Calculated properties

Within PBEsol, Na3AgTe4O14 (C2/m) is found to have an energy of mixing from Ag2Te2O7 and Na2Te2O7 in the Imma structure of -0.951 meV/atom.